Simulation summary

- (001)-oriented monoclinic HfO2 on amorphous SiO2, O atom (bonded to 1 H at 0.96 Å and 2 Hf at 2.09 to 2.11 Å; bonded to the added H; 0.3 Å into the monoclinic HfO2 from the interface) at interstitial H (charge +1; 0.4 Å into the amorphous SiO2 from the interface) in a stack: HSE06 ΔSCF (remark: atoms' shifts narrowly missed their lab check; one small model of the interface) O 1s binding energy shift with respect to the average peak position within the monoclinic HfO2 without the defect 2.00 eV
- TiO2 in the rutile structure with Si occupying 4 of the Ti sites in 8 formula units, one SQS realization, zero-stress geometry, s.g. Cm: r2SCAN+rVV10 (remark: not checked against measurements) calculated band gap 2.01 eV
- wet-etch step in which H3PO4 in water breaks the Ti-O bond of the TiO2 cluster model Ti(OH)3-OTi(OH)3, explicit solvation by 3 further H2O, 1 mol dm⁻³ etchant, mechanism in which the metal first coordinates the new ligand: ωB97M-V/SMD//B3LYP-D4 (remark: this method missed its lab check; in ωB97M-V/SMD it lies below a neighboring minimum, so is no barrier from that side; includes the metal's uptake of water; the metal may hold too few waters; forms with a further bridge, which can be much lower, were left out) fourth transition-state free energy with respect to infinitely separated reactants (titanium–oxygen bond cleavage, 25 °C) 10.3 kJ mol⁻¹
- gas-phase ion-pair formation e⁻ + MoCp2(OH) → MoCp2⁺ + OH⁻ + e⁻: PBE0-D3(BJ)//ωB97X-D3(BJ) (remark: not checked against measurements) Eth (thermochemical, 0 K) 7.24 eV
- ring opening of SiH2(SiH2)4 (an amorphous Si cluster model) by HF2⁻ in aqueous solution at the Si-Si bond of SiH2-SiH2, microsolvated by 3 extra waters, 1 mol/L etchant, associative route: ωB97M-V/C-PCM//B3LYP-D4 (remark: this method missed its lab check; rough, as its top isn't a saddle) Gibbs free energy of activation ΔG‡ at 25 °C for the greatest climb from the reactants or any previously reached minimum 79.2 kJ mol⁻¹, base-10 logarithm of the per-bond Eyring rate in s⁻¹ at 25 °C and an etchant concentration of 1 mol L⁻¹ -1.1
- gas-phase negative ion formation via e⁻ + HfBr4 → HfBr3⁻ + Br: CCSD(T)//ωB97X-D3(BJ) (remark: not checked against measurements) Eth (thermochemical, 0 K) 3.00 eV
- adsorbate-free m-HfO2(-111), ligand transfer O* + SOCl2 → O-SOCl* + Cl*, which hands Cl to a top Hf atom (originally bonded to 6 O), lateral cell area of 1.31 nm²: RPBE//r2SCAN+rVV10 (remark: not checked against measurements; the ligand ends on another atom) E(product) − E(separated reactants) -1.16 eV
- GaSb, N_Sb: r2SCAN+rVV10 (remark: a lower state may be missing) unpaired-electron count n_unp at a net charge of 0 0.0
- electron-attachment-induced cleavage of vapor-phase ReF4 into neutral ReF3 and the atomic fluorine anion: PBE0-D3(BJ)//ωB97X-D3(BJ) (remark: not checked against measurements) Eth (thermochemical, 0 K) 1.45 eV
- Os (P6_3/mmc, no. 194), freestanding 3.09 nm thick membrane with (10-10) surface orientation, made, 26 atomic planes, both surfaces ending in Os 0.79 Å above the adjacent plane as cut: PBEsol + non-self-consistent spin-orbit coupling on rescaled r2SCAN geometries (remark: functionals differ widely on its moments) electronic density of states at the Fermi energy, N(EF) 0.716 states/(eV atom)
- H-covered Si(001)-2×1 with unrebonded SB steps, reaction SiHSiH3(g) + H* → SiH2(SiH3)* (insertion in a surface bond) at a surface Si atom at a step's edge, 4.73 nm² slab cell: ωB97M-V//r2SCAN+rVV10 (remark: not checked against measurements; a structure isn't fully relaxed) energy of the product relative to the separated reactants -2.36 eV
- bare W(110), tetrakis(dimethylamido)hafnium adsorbed on a full inhibitor layer of acetic acid (bound by AcOH → C2H3O2* + ½ H2; 7.4 per nm²), 1.48 nm² cell: optB88-vdW//r2SCAN+rVV10 (remark: not checked against measurements) energy of molecular adsorption, with negative values meaning bound -0.77 eV
- 2H-MoTe2, Re_Mo: DD-RSH-CAM zero-phonon energy for hole capture at a centre of charge 0 0.70 eV, structural relaxation energy after a defect of charge 0 captures a hole 0.22 eV, mean energy of the phonons coupled to hole capture by a centre of charge 0 15 meV, lower bound on the electron–phonon coupling strength (Huang–Rhys S) for hole capture at defect charge 0 14.9, classical hole capture barrier (q = 0) 0.25 eV, luminescence band maximum for radiative capture of a hole by the defect with charge 0 0.47 eV
- Si(001)-(2×1)-H surface, reaction BH3(g) + H* → BH2* + H2(g) (exchange with a surface group; the two bonds swap partners) at a surface Ge atom next to Si, 2.36 nm² slab cell: r2SCAN+rVV10 bond distance of the new B-Ge bond in the product state 1.96 angstrom
- gas-phase InF3 + Zn(C2H5)2 ligand-exchange product complex before dissociation into In(C2H5)F2 and Zn(C2H5)F, multiplicity: singlet: PW6B95-D3(BJ)//ωB97X-D3(BJ) (remark: not checked against measurements) ΔH(298 K) relative to separated reactants -249.2 kJ mol⁻¹
- rutile TiO2 (P42/mnm), interstitial Ta: DD-RSH-CAM (remark: a lower state may be missing; spin-orbit coupling matters here, and is left out; less sure for a partly filled d or f shell; an unsure finite-size correction; the guest may have taken a host atom's site; this method missed its lab check) charge-state transition level (+4/+5) referenced to the VBM 3.41 eV, charge-state transition level (+4/+5) under the CBM 0.67 eV
- Zr2Si (I4/mcm, no. 140), zirconium-on-silicon-site plus silicon monovacancy pair: r²SCAN (remark: not checked against measurements) binding energy of the complex (Si vacancy and Zr on Si's site, isolated defects minus complex) 0.61 eV
- Y,F-codoped monoclinic HfO2 (P21/c) with Y on 12.5% of cation sites and F on 6.25% of anion sites, zero pressure, one Hf28Y4O60F4 SQS: HSE ⟨ε^S⟩, static relative permittivity 16.3, smallest eigenvalue of the static εr tensor at zero strain change 14.2, intermediate principal value of the clamped static dielectric tensor 16.9, largest principal static εr at constant strain 17.8
- the gas-phase reaction HfCpCl3 + cyclo[CH2SiH2CH2SiH2] → Hf(CH2SiH2CH2SiH2Cl)CpCl2, second reactant: a molecular model of a carbosilane ring of two Si; surface modeled: a low-k organosilicate: transition-state theory with Eckart tunneling on PBE0-D3(BJ)//ωB97X-D3(BJ) (remark: not checked against measurements; another of the model's groups binds in the highest saddle, which may lie too low) log10 k_HPL at 100 °C (k in cm³/molecule/s) -32.8, log10 k_HPL at 200 °C (k in cm³/molecule/s) -29.3, log10 k_HPL at 300 °C (k in cm³/molecule/s) -27.0, log10 k_HPL at 400 °C (k in cm³/molecule/s) -25.4
- a-Al2O3 slab with 7.2 surface OH per nm², reaction [C8H17S]* + MoCl5 → Cl* + [C8H17S]MoCl4 at a full inhibitor layer of 1-octanethiol (bound by OctSH + OH* → C8H17S* + H2O; 4.5 per nm²), lateral cell area: 1.11 nm²: optB88-vdW//r2SCAN+rVV10 (remark: not checked against measurements; from a constrained structure, not a true saddle; one patch of a glass that a learned potential made; the slab has a lower form; the top may be a constrained point on the way into the layer) transition-state energy relative to the separated reactants 0.06 eV
- bare Ru(0001), ordered monolayer of the alkyne C14H26 (R-C≡CH → RCC* + ½ H2, R = dodecyl): rev-vdW-DF2 (remark: this kind of calculation missed its lab check) optimal packing density among 3.97, 4.54 and 5.29 (lowest energy per molecule) 3.97 molecules/nm²
- cubic Y2O3, V_Y, q = -2, S = 1/2, 6-fold coordinated Y site with a mean O–Y distance of 2.28 Å, approximate C1 symmetry: DD-PBE0 on HSE06 geometries (remark: this charge is never the stable one) total spin population on the O atoms 1.02 electrons, total spin population on the Y atoms -0.02 electrons
- the gas-phase reaction MoO2HCl → MoO2 + HCl: transition-state theory on ωB97M(2)//PBE0-D3(BJ) (remark: not checked against measurements; the saddle lies below the separated products; the products need a change of spin) log10 of the first-order rate coefficient at the high-pressure limit, in s⁻¹, at 200 °C -17.2, log10 of the first-order rate coefficient at the high-pressure limit, in s⁻¹, at 300 °C -11.2, log10 of the first-order rate coefficient at the high-pressure limit, in s⁻¹, at 400 °C -7.2
- gaseous SiCl(NCO), name: chloro(isocyanato)silicon: ωB97M-V//ωB97X-D3(BJ) energy change on structural relaxation of the cation after vertical ionization -0.50 eV, anion relaxation energy (E_relaxed − E_neutral geometry) -0.28 eV
- InGaZnO4 with an amorphous structure, O atom (bonded to 2 In and 1 Ga; 2.96 Å from the defect) at an O vacancy (charge 0; the missing O was bonded to 2 Ga and 1 Zn; nearest metals Ga at 1.4 Å, Ga at 1.5 Å, Zn at 2.8 Å, In at 2.9 Å and In at 3.4 Å): HSE06 on r2SCAN geometries (remark: such values missed their lab check; a learned potential made the glass; includes a lasting rearrangement of the glass) ¹⁷O QCC (C_Q) 5.64 MHz
- a-Si3N4 with 4.3 NH2/nm² and 4.3 NH/nm², reaction N-H* + Si2Cl6 → N-Si(SiCl3)Cl2* + HCl, 1.16 nm² supercell, gas pressure 10 Pa: transition-state theory on r2SCAN+rVV10 (remark: this method missed its lab check on sticking probabilities; includes a surface proton's move; its edge-sharing tetrahedra may be unusually reactive; one patch of a glass that a learned potential made; the adsorbed by-product has given its proton to another atom; the slab has a lower form) log10 of the net rate per site in s⁻¹ at 150 °C, ignoring competing reactions 3.6, log10 of the net rate per site in s⁻¹ at 250 °C, ignoring competing reactions 2.5, log10 of the net rate per site in s⁻¹ at 350 °C, ignoring competing reactions 1.7, log10 of the net rate per site in s⁻¹ at 450 °C, ignoring competing reactions 1.1
- bare RuAl(110) surface, C atom (bonded to 3 H and B, and to Ru of the surface; one of 2 alike) of intact adsorbed BMe3, adsorbed at a surface density of 1.00 × 10¹⁴ per cm²: PBEsol ΔSCF on r2SCAN+rVV10 geometries (remark: its lab check passed, but had no case like this) carbon 1s electron binding energy below the Fermi level after calibration against a single experimental peak 283.73 eV
- Pb-doped rutile TiO2 with 1 Pb replacing Ti and 2 interstitial H per 8 formula units, most stable configuration found, cell and ions fully relaxed, Cm symmetry, ideal rutile axes (a ≤ b): PBEsol on r2SCAN+rVV10 geometries (remark: this method missed its lab check) electronic dielectric constant along a 5.92, ion-clamped dielectric constant along b 6.23, electronic (ion-clamped) permittivity along c 6.81
- S substituting for Ni at the metastable form of the coincidence interface of NiAl(110) with N-terminated wurtzite AlN(000-1), 1 solute per 0.93 nm², 8:11 surface unit cell match, twist angle 12.4°, AlN strain 3.7% and -2.7%: GGA-PBEsol (remark: not checked against measurements; an idealized interface, with no sites tried inside the AlN; the clean interface may be only metastable; a lower, rearranged form isn't counted) E_seg,min (from a substitutional site in bulk NiAl, negative if bound) -2.43 eV
- hydroxylated beta-Ga2O3 (010) surface with 5.8 terminal and 5.8 bridging OH groups per square nanometre, reaction O-H* + Zr(NMe2)4 → O-Zr(NMe2)3* + HNMe2 (first ligand exchange), 1.37 nm² slab cell: HSE06-D3(BJ)//r2SCAN+rVV10 (remark: not checked against measurements) reaction energy at the most stable site found, from separated reactants to separated products -2.39 eV
- model SiOCH: methylated a-SiO2, 2.8 Si-CH3 nm⁻², 1.4 OH nm⁻², reaction HCOOH → CH2O2(CH3)* (in which the surface's Si-C bond parts, with what it took from the surface in brackets), lateral cell area: 1.45 nm²: r2SCAN+rVV10 (remark: one patch of a glass that a learned potential made; the slab may have a lower form) dTS(O–Si) of the bond formed in the reaction 1.80 angstrom, C-C separation at the saddle point (bond formed in the reaction) 1.97 angstrom, Si–C separation at the saddle point for the bond that breaks 2.06 angstrom, lower bound on the saddle-point imaginary frequency 561 cm⁻¹
- Rh5B4 (P6_3/mmc, no. 194), DFT-r2SCAN optimised crystal structure: LAK Sharvin conductance per unit area through the (0001) plane 0.475 ×10¹⁵ S/m², Sharvin conductance per unit area through the (10-10) plane 0.451 ×10¹⁵ S/m², Sharvin conductance per unit area through the (11-20) plane 0.459 ×10¹⁵ S/m², Sharvin conductance per unit area through the (10-11) plane 0.454 ×10¹⁵ S/m²